When germanium-doped ZrO$_{2}$ in the polar Pca2_1 phase, Ge on 6.25% of cation sites (stress-free, one quasi-random Zr30Ge2O64 cell) is calculated with r²SCAN+rVV10, the one third of the trace of the static dielectric tensor at fixed strain is 27.0, the ε$_{11}$^S (static, a = long axis) is 20.5, the static relative permittivity ε$_{r}$ along the b axis at constant strain is 29.5 and the ε$_{cc}$(0) at fixed strain, c being the polar axis is 30.9. When the RP-type layered perovskite Sr$_{3}$Ti$_{2}$O$_{7}$ ((001) film at -1% biaxial strain, space group I4/mmm, the ideal Ruddlesden-Popper cell's axes a ≤ b, single domain at 0 K and fixed strain) is calculated with DFT-LDA (remark: the same calculation in r2SCAN+rVV10 missed its lab check; its symmetry isn't settled), the average static permittivity ⟨ε$_{s}$⟩ is 61.9, the static ε$_{r}$ perpendicular to the film surface is 29.8, the static relative permittivity along the a axis is 77.9, the static permittivity in the b direction is 77.9 and the total (ionic + electronic) dielectric constant in the c direction is 29.8. We ran DFT-LDA on P21/c HfO$_{2}$ co-doped with 3.12% V on the cation sublattice and 1.56% N on the anion sublattice (stress-free, one quasi-random Hf31VO63N cell) and found that its one third of the trace of the static dielectric tensor at fixed strain is 18.1, its lowest principal static κ at fixed strain is 14.9, its intermediate principal component of the static permittivity tensor (clamped) is 19.3 and its largest principal static dielectric constant at fixed strain is 20.2. When rock-salt MgO with 6 Be for Mg in 16 formula units (lowest arrangement found, stress-free, space group P1, pseudocubic axes a ≤ b ≤ c, single domain at 0 K and fixed strain) is calculated with r²SCAN+rVV10 with PBEsol's Born charges and ε∞ (remark: this method missed its lab check; the rock-salt cell is probably only metastable; the rock-salt cell is far from its ideal form; r2SCAN+rVV10 misses the rise in permittivity seen in real (Be,Mg)O films), the average static permittivity ⟨ε$_{s}$⟩ is 11.1, the static relative permittivity along the a axis is 8.21, the static permittivity in the b direction is 6.97 and the total (ionic + electronic) dielectric constant in the c direction is 18.0. We ran r²SCAN+rVV10 on t-phase HfO$_{2}$ (space group P42/nmc) with 6.25 cation% Si (clamped to the polar phase's (001) plane at 0% biaxial strain, in its own lowest orientation, one quasi-random Hf30Si2O64 cell) (remark: this method missed its lab check; the tetragonal cell is distorted, and is tetragonal only on average) and found that its one third of the trace of the static dielectric tensor at fixed strain is 28.0, its static ε^S$_{33}$ in the film frame, with the fourfold axis in the film plane is 32.4, its lowest principal static κ at fixed strain is 18.5, its intermediate principal component of the static permittivity tensor (clamped) is 31.0 and its largest principal static dielectric constant at fixed strain is 34.6. We ran r2SCAN meta-GGA on t-phase (P42/nmc) HfO$_{2}$ containing 12.5 at.% Al on a cation basis and compensating V_O on 3.12% of the O sites, with Al successively filling adjacent cation planes parallel to (001) of the polar phase (stress-free, Hf28Al4O62 cell) (remark: the same calculation in r2SCAN+rVV10 missed its lab check; the tetragonal cell is distorted, and is tetragonal only on average) and found that its one third of the trace of the static dielectric tensor at fixed strain is 24.1, its lowest principal static κ at fixed strain is 16.6, its intermediate principal component of the static permittivity tensor (clamped) is 24.4 and its largest principal static dielectric constant at fixed strain is 31.2. When a rutile TiO$_{2}$/SiO$_{2}$ (100) superlattice (7 and 1 cation planes in turn, stress-free, space group P2/m, the ideal rutile cell's axes, single domain at 0 K and fixed strain) is calculated with DFT (PBEsol) (remark: the same calculation in r2SCAN+rVV10 missed its lab check; undoped rutile TiO2 comes out much too soft), the average static permittivity ⟨ε$_{s}$⟩ is 174, the out-of-plane static dielectric constant is 84.2, the static relative permittivity along the a axis is 84.3, the static permittivity in the b direction is 102 and the total (ionic + electronic) dielectric constant in the c direction is 336. We ran DFT-LDA on tetragonal (P42/nmc) ZrO2 with La on 12.5% of the cation sites and compensating vacancies on 3.12% of the O sites, with the dopants filling adjacent cation planes in turn, normal to the polar phase's a axis (stress-free, Zr28La4O62 cell) (remark: the same calculation in r2SCAN+rVV10 missed its lab check; the tetragonal cell is distorted, and is tetragonal only on average; the cell is held, and may deform if free; functionals disagree widely) and found that its one third of the trace of the static dielectric tensor at fixed strain is 138.7, its lowest principal static κ at fixed strain is 31.7, its intermediate principal component of the static permittivity tensor (clamped) is 35.9 and its largest principal static dielectric constant at fixed strain is 348.5. When Ca-substituted perovskite SrTiO$_{3}$ (4 Ca on Sr sites per 8 formula units) (one quasi-random cell, (001) film clamped to the lattice of SrMoO3, space group Pm, pseudocubic axes a ≤ b, single domain at 0 K and fixed strain) is calculated with DFT (PBEsol) (remark: the same calculation in r2SCAN+rVV10 missed its lab check; the perovskite cell's tilts and polarity may come from its cation order; for one orientation of the dopants; the cell is polar, so this may be a frozen ferroelectric's response; omits the quantum motion that keeps real SrTiO3 non-polar), the average static permittivity ⟨ε$_{s}$⟩ is 50.6, the static ε$_{r}$ perpendicular to the film surface is 58.2, the static relative permittivity along the a axis is 32.3, the static permittivity in the b direction is 61.3 and the total (ionic + electronic) dielectric constant in the c direction is 58.2. When polar orthorhombic (Pca21) HfO2 with uncompensated vacancies on 3.12% of the O sites ((111) film at -2% biaxial strain, Hf32O62 cell) is calculated with DFT-LDA (remark: not checked against measurements), the one third of the trace of the static dielectric tensor at fixed strain is 20.5, the out-of-plane static dielectric constant at fixed strain is 21.6, the ε$_{∞}$ (mean) is 5.58, the ε$_{11}$^S (static, a = long axis) is 18.6, the static relative permittivity ε$_{r}$ along the b axis at constant strain is 22.3 and the ε$_{cc}$(0) at fixed strain, c being the polar axis is 20.6. When In-doped rutile TiO$_{2}$ with 2 In replacing Ti and 1 O vacancy per 8 formula units (lowest arrangement found, stress-free, space group Imm2, the ideal rutile cell's axes a ≤ b, single domain at 0 K and fixed strain) is calculated with DFT-LDA (remark: the same calculation in r2SCAN+rVV10 missed its lab check; undoped rutile TiO2 comes out much too soft), the average static permittivity ⟨ε$_{s}$⟩ is 33.5, the static relative permittivity along the a axis is 34.3, the static permittivity in the b direction is 34.3 and the total (ionic + electronic) dielectric constant in the c direction is 31.7. We ran HSE06 hybrid DFT on t-phase ZrO$_{2}$ (P42/nmc) doped with 12.5% Nb (cation-site basis) and 6.25% N (anion-site basis) (stress-free, one quasi-random Zr28Nb4O60N4 cell) (remark: the same calculation in r2SCAN+rVV10 missed its lab check; the tetragonal cell is distorted, and is tetragonal only on average) and found that its one third of the trace of the static dielectric tensor at fixed strain is 38.4, its lowest principal static κ at fixed strain is 19.5, its intermediate principal component of the static permittivity tensor (clamped) is 45.8 and its largest principal static dielectric constant at fixed strain is 49.9. We ran r2SCAN meta-GGA on monoclinic (P21/c) Hf0.5Zr0.5O2 with Si on 6.25% of the cation sites (clamped to the polar phase's (001) plane at +2% biaxial strain, in its own lowest orientation, one quasi-random Hf15Zr15Si2O64 cell) (remark: not checked against measurements) and found that its one third of the trace of the static dielectric tensor at fixed strain is 18.6, its static permittivity normal to the film at fixed strain, with its long axis in the film's plane and its twofold axis in the film's plane is 20.6, its ε$_{∞}$ (mean) is 4.59, its lowest principal static κ at fixed strain is 15.9, its intermediate principal component of the static permittivity tensor (clamped) is 18.9 and its largest principal static dielectric constant at fixed strain is 20.8. When TiO$_{2}$ in its rutile form ((001) film at -3% biaxial strain, space group P42/mnm, the ideal rutile cell's axes a ≤ b, single domain at 0 K and fixed strain) is calculated with r²SCAN+rVV10 with PBEsol's Born charges and ε∞ (remark: this method missed its lab check; undoped rutile TiO2 comes out much too soft), the average static permittivity ⟨ε$_{s}$⟩ is 183, the static ε$_{r}$ perpendicular to the film surface is 239, the static relative permittivity along the a axis is 155, the static permittivity in the b direction is 155 and the total (ionic + electronic) dielectric constant in the c direction is 239. When La-doped m-Hf$_{0.75}$Zr$_{0.25}$O$_{2}$ (P21/c), 6.25 cat% La, with 1.56% compensating O vacancies (stress-free, one quasi-random Hf23Zr7La2O63 cell) is calculated with r²SCAN+rVV10, the one third of the trace of the static dielectric tensor at fixed strain is 18.6, the lowest principal static κ at fixed strain is 15.5, the intermediate principal component of the static permittivity tensor (clamped) is 19.6 and the largest principal static dielectric constant at fixed strain is 20.7. We ran r²SCAN+rVV10 on Y-doped m-Hf$_{0.5}$Zr$_{0.5}$O$_{2}$ (P21/c), 6.25 cat% Y, with 1.56% compensating O vacancies (clamped to the polar phase's (001) plane at -2% biaxial strain, in its own lowest orientation, one quasi-random Hf15Zr15Y2O63 cell) (remark: not checked against measurements) and found that its one third of the trace of the static dielectric tensor at fixed strain is 17.3, its static κ normal to the film at fixed strain, long axis out-of-plane, 2-fold axis in-plane is 15.2, its ε$_{∞}$ (mean) is 4.68, its lowest principal static κ at fixed strain is 14.9, its intermediate principal component of the static permittivity tensor (clamped) is 18.1 and its largest principal static dielectric constant at fixed strain is 18.8. When the RP-type layered perovskite Ba$_{3}$Zr$_{2}$O$_{7}$ ((001) film at 0% biaxial strain, space group I4/mmm, the ideal Ruddlesden-Popper cell's axes a ≤ b, single domain at 0 K and fixed strain) is calculated with r²SCAN+rVV10 with PBEsol's Born charges and ε∞ (remark: not checked against measurements; functionals give different space groups), the average static permittivity ⟨ε$_{s}$⟩ is 36.2, the static ε$_{r}$ perpendicular to the film surface is 23.8, the static relative permittivity along the a axis is 42.4, the static permittivity in the b direction is 42.4 and the total (ionic + electronic) dielectric constant in the c direction is 23.8. When perovskite CaTiO3 ((110) film at 0% biaxial strain, space group P-1, pseudocubic axes a ≤ b, single domain at 0 K and fixed strain) is calculated with DFT-LDA (remark: the same calculation in r2SCAN+rVV10 missed its lab check; functionals disagree over twofold along one direction; r2SCAN+rVV10 overestimates undoped CaTiO3's permittivity), the average static permittivity ⟨ε$_{s}$⟩ is 185, the static ε$_{r}$ perpendicular to the film surface is 187, the static relative permittivity along the a axis is 163, the static permittivity in the b direction is 210 and the total (ionic + electronic) dielectric constant in the c direction is 181. When monoclinic (P21/c) HfO2 with Sn on 6.25% of the cation sites and uncompensated vacancies on 1.56% of the O sites (stress-free, one quasi-random Hf30Sn2O63 cell) is calculated with HSE06 hybrid DFT (remark: not checked against measurements), the one third of the trace of the static dielectric tensor at fixed strain is 17.7, the ε$_{∞}$ (mean) is 4.36, the lowest principal static κ at fixed strain is 14.9, the intermediate principal component of the static permittivity tensor (clamped) is 18.2 and the largest principal static dielectric constant at fixed strain is 20.0. We ran DFT-LDA on anatase-type TiO$_{2}$ doped with 2 Ti-site Ta and 2 O-site N per 8 formula units (lowest arrangement found, stress-free, space group P2221, the ideal anatase cell's axes a ≤ b, single domain at 0 K and fixed strain) (remark: the same calculation in r2SCAN+rVV10 missed its lab check) and found that its average static permittivity ⟨ε$_{s}$⟩ is 46.5, its static relative permittivity along the a axis is 56.5, its static permittivity in the b direction is 56.5 and its total (ionic + electronic) dielectric constant in the c direction is 26.6. When Ca-doped m-ZrO$_{2}$ (P21/c), 3.12 cat% Ca, with 1.56% compensating O vacancies (clamped to the polar phase's (001) plane at -3% biaxial strain, in its own lowest orientation, one quasi-random Zr31CaO63 cell) is calculated with r²SCAN+rVV10 (remark: not checked against measurements), the one third of the trace of the static dielectric tensor at fixed strain is 18.3, the static κ normal to the film at fixed strain, long axis out-of-plane, 2-fold axis in-plane is 16.0, the ε$_{∞}$ (mean) is 4.86, the lowest principal static κ at fixed strain is 15.8, the intermediate principal component of the static permittivity tensor (clamped) is 19.1 and the largest principal static dielectric constant at fixed strain is 20.2. We ran DFT (PBEsol) on Er-doped m-ZrO$_{2}$ (P21/c), 6.25 cat% Er, with 1.56% compensating O vacancies (stress-free, one quasi-random Zr30Er2O63 cell) and found that its one third of the trace of the static dielectric tensor at fixed strain is 20.1, its lowest principal static κ at fixed strain is 17.0, its intermediate principal component of the static permittivity tensor (clamped) is 20.8 and its largest principal static dielectric constant at fixed strain is 22.6. We ran r2SCAN meta-GGA on polar orthorhombic (Pca21) ZrO$_{2}$ with Ba on 3.12% of the cation sites and compensating vacancies on 1.56% of the O sites ((111) film at -1% biaxial strain, one quasi-random Zr31BaO63 cell) (remark: not checked against measurements) and found that its one third of the trace of the static dielectric tensor at fixed strain is 25.4, its out-of-plane static dielectric constant at fixed strain is 26.4, its ε$_{∞}$ (mean) is 5.01, its ε$_{11}$^S (static, a = long axis) is 21.9, its static relative permittivity ε$_{r}$ along the b axis at constant strain is 26.3 and its ε$_{cc}$(0) at fixed strain, c being the polar axis is 27.9. When the tetragonal (P42/nmc) phase of ZrO$_{2}$ doped with Sc on 6.25% of cation sites, with 1.56% of the O sites vacant for charge compensation (clamped to the polar phase's (001) plane at -1% biaxial strain, in its own lowest orientation, one quasi-random Zr30Sc2O63 cell) is calculated with DFT-LDA (remark: the same calculation in r2SCAN+rVV10 missed its lab check), the one third of the trace of the static dielectric tensor at fixed strain is 37.5, the static ε^S$_{33}$ in the film frame, with the fourfold axis in the film plane is 46.8, the lowest principal static κ at fixed strain is 21.0, the intermediate principal component of the static permittivity tensor (clamped) is 43.8 and the largest principal static dielectric constant at fixed strain is 47.5. We ran r²SCAN+rVV10 on tetragonal (P42/nmc) ZrO$_{2}$ co-doped with 3.12 at.% Mg and 6.25 at.% Ta (cation basis) (stress-free, one quasi-random Zr29Ta2MgO64 cell) (remark: this method missed its lab check; functionals disagree widely) and found that its one third of the trace of the static dielectric tensor at fixed strain is 62.3, its lowest principal static κ at fixed strain is 19.0, its intermediate principal component of the static permittivity tensor (clamped) is 73.3 and its largest principal static dielectric constant at fixed strain is 94.7. We ran r²SCAN+rVV10 with PBEsol's Born charges and ε∞ on Y-doped rutile TiO$_{2}$ with 2 Y replacing Ti and 1 O vacancy per 8 formula units (lowest arrangement found, (001) film at -2% biaxial strain, space group Imm2, the ideal rutile cell's axes a ≤ b, single domain at 0 K and fixed strain) (remark: this method missed its lab check; undoped rutile TiO2 comes out much too soft) and found that its average static permittivity ⟨ε$_{s}$⟩ is 43.3, its static ε$_{r}$ perpendicular to the film surface is 55.1, its static relative permittivity along the a axis is 37.5, its static permittivity in the b direction is 37.5 and its total (ionic + electronic) dielectric constant in the c direction is 55.1. We ran DFT-LDA on monoclinic (P21/c) ZrO$_{2}$ with Al on 12.5% and Ge on 6.25% of cation sites and compensating vacancies on 3.12% of O sites (stress-free, one quasi-random Zr26Al4Ge2O62 cell) and found that its one third of the trace of the static dielectric tensor at fixed strain is 19.2, its lowest principal static κ at fixed strain is 16.6, its intermediate principal component of the static permittivity tensor (clamped) is 20.0 and its largest principal static dielectric constant at fixed strain is 20.9. We ran r2SCAN meta-GGA on the tetragonal (P42/nmc) phase of HfO$_{2}$ doped with Lu on 18.8% of cation sites, with 4.69% of the O sites vacant for charge compensation (stress-free, one quasi-random Hf26Lu6O61 cell) (remark: the same calculation in r2SCAN+rVV10 missed its lab check; the tetragonal cell is distorted, and is tetragonal only on average; nearer to cubic than to tetragonal) and found that its one third of the trace of the static dielectric tensor at fixed strain is 27.9, its lowest principal static κ at fixed strain is 24.1, its intermediate principal component of the static permittivity tensor (clamped) is 29.4 and its largest principal static dielectric constant at fixed strain is 30.1. When tetragonal (P42/nmc) Hf0.5Zr0.5O2 with Er on 6.25% of the cation sites and compensating vacancies on 1.56% of the O sites (clamped to the polar phase's (111) plane at +2% biaxial strain, in its own lowest orientation, one quasi-random Hf15Zr15Er2O63 cell) is calculated with DFT-LDA (remark: the same calculation in r2SCAN+rVV10 missed its lab check; the tetragonal cell is distorted, and is tetragonal only on average; functionals disagree widely), the one third of the trace of the static dielectric tensor at fixed strain is 56.9, the out-of-plane static permittivity at fixed strain, fourfold axis about 55° from the film normal is 25.2, the lowest principal static κ at fixed strain is 20.8, the intermediate principal component of the static permittivity tensor (clamped) is 29.6 and the largest principal static dielectric constant at fixed strain is 120.4. When Hf$_{0.5}$Zr$_{0.5}$O$_{2}$ with the monoclinic P21/c structure and 6.25% cationic substitution by Sn (clamped to the polar phase's (001) plane at +2% biaxial strain, in its own lowest orientation, one quasi-random Hf15Zr15Sn2O64 cell) is calculated with r²SCAN+rVV10 (remark: not checked against measurements), the one third of the trace of the static dielectric tensor at fixed strain is 18.4, the static permittivity normal to the film at fixed strain, with its long axis in the film's plane and its twofold axis in the film's plane is 21.0, the ε$_{∞}$ (mean) is 4.69, the lowest principal static κ at fixed strain is 15.3, the intermediate principal component of the static permittivity tensor (clamped) is 18.8 and the largest principal static dielectric constant at fixed strain is 21.2. We ran HSE06 hybrid DFT on tetragonal (P42/nmc) HfO2 with Dy on 6.25% of the cation sites and compensating vacancies on 1.56% of the O sites (stress-free, one quasi-random Hf30Dy2O63 cell) (remark: the same calculation in r2SCAN+rVV10 missed its lab check; the tetragonal cell is distorted, and is tetragonal only on average; linear only in small fields) and found that its one third of the trace of the static dielectric tensor at fixed strain is 38.3, its lowest principal static κ at fixed strain is 20.7, its intermediate principal component of the static permittivity tensor (clamped) is 39.5 and its largest principal static dielectric constant at fixed strain is 54.8. When the tetragonal (P42/nmc) phase of Hf$_{0.5}$Zr$_{0.5}$O$_{2}$ doped with Bi on 18.8% of cation sites, with 4.69% of the O sites vacant for charge compensation (stress-free, one quasi-random Hf13Zr13Bi6O61 cell) is calculated with DFT-LDA (remark: the same calculation in r2SCAN+rVV10 missed its lab check; the tetragonal cell is distorted, and is tetragonal only on average), the one third of the trace of the static dielectric tensor at fixed strain is 36.8, the lowest principal static κ at fixed strain is 32.9, the intermediate principal component of the static permittivity tensor (clamped) is 35.9 and the largest principal static dielectric constant at fixed strain is 41.7.